Task: estimate the r2SCAN with semicore states result for an In atom (bonded to 6 O at 2.06 to 2.42 Å) in amorphous InGaZnO4 of low density (5.53 g/cm³) (defect-free, quenched sample 7) (remark: such values missed their lab check, which had only other elements; a learned potential made the glass).
Answer: indium-115 quadrupolar coupling C_Q -249 MHz